First-principles data

Task: estimate the r2SCAN+rVV10 shifted to the HSE06 gap result for Cs2KCa2Br7 (I4/mmm).
Answer: onset of direct absorption at 1 per μm 5.67 eV, calculated onset above band gap 0.26 eV, onset of direct absorption at 10 per μm 6.36 eV, direct absorption at 589 nm 0.00 per μm and efficiency of an ideal solar cell 0.5 μm thick by direct absorption 0.0 %

Q: What does r2SCAN give for Ga4SnBi (F-43m)?
A: The unscreened plasma energy of free electrons is 9.78 eV, the lowest plasmon is 13.50 eV, the plasmonic quality −ε1/ε2 at 633 nm is 2.3, the sunlight absorbed by an opaque piece is 10 %, the daylight through a 10 nm film is 9 % and the mean interband ε2 from 800 to 2500 nm is 96.

Task: estimate the r2SCAN+rVV10 result for C14H20BN (P21/m).
Answer: electron mass (along a) 6.0 m_e and electron mass (along b) 12 m_e

Q: What does r2SCAN give for Sr2Ir4GaGe3 (P-4m2)?
A: The mean Bader charge (Sr) is 1.41 e, the mean Bader charge (Ir) is -1.06 e, the mean Bader charge (Ga) is 0.55 e and the mean Bader charge (Ge) is 0.30 e.

Q: What does r2SCAN give for PtSbP (P2_13)?
A: The elastic constant (C11) is 316 GPa, the elastic constant (C12) is 62.3 GPa and the elastic constant (C44) is 77.2 GPa.

Task: estimate the r2SCAN result for Nb2Mo4Ge3C3 (C2/c).
Answer: resistivity times mean free path along worst axis 22.9 ×10⁻¹⁶ Ω m²

Q: What does r2SCAN give for the 193Ir Mössbauer effect in La2Ir3Al (R-3m)?
A: The isomer shift against Ir metal (Ir) is 0.69 mm/s.

Task: estimate the r2SCAN+rVV10 result for Tl2ThBr6 (P2_1/c).
Answer: electrons per atom (filled shells, Br 4p) 5.3 and band centre from the valence band top (filled shells, Br 4p) -1.38 eV

Task: estimate the r2SCAN+rVV10 result for Y8CN3 (R-3m).
Answer: elastic constant (C11) 184 GPa, elastic constant (C12) 47.3 GPa, elastic constant (C13) 26.7 GPa, elastic constant (C33) 145 GPa, elastic constant (C44) 7.6 GPa and elastic constant (C14) 12.5 GPa

Task: estimate the r2SCAN result for CaRh3Ge2 (P6/mmm).
Answer: reflectance (450 nm) 48 %, reflectance (550 nm) 65 %, reflectance (633 nm) 66 % and reflectance (650 nm) 65 %

Q: What does r2SCAN shifted to the HSE06 gap give for Ra2BiAmO6 (C2/m)?
A: The refractive index at long wavelengths is 2.87, the electronic permittivity is 8.25, the refractive index at 589 nm is 3.38, the birefringence at long wavelengths is 0.178, the birefringence at 589 nm is 2.046 and the onset of direct absorption at 1 per μm is 1.48 eV.

Q: What does r2SCAN+U+rVV10 give for KMnAsCl6 (P312)?
A: The mean Bader charge (K) is 0.87 e, the mean Bader charge (Mn) is 1.46 e, the mean Bader charge (As) is 1.38 e and the mean Bader charge (Cl) is -0.62 e.

Q: What does r2SCAN+rVV10 shifted to the HSE06 gap give for Sr2CaP2 (Ibam)?
A: The refractive index at 589 nm (along a) is 3.04, the refractive index at 589 nm (along b) is 3.05 and the refractive index at 589 nm (along c) is 3.14.

Task: estimate the HSE06 result for CrO(PO4) (Cc).
Answer: calculated band gap 3.45 eV

Task: estimate the r2SCAN result for Ba2AgSn (Fm-3m).
Answer: energy of formation -0.51 eV/atom

Q: What does r2SCAN give for Yb3O4Br (Cmcm)?
A: The calculated band gap is 0.51 eV.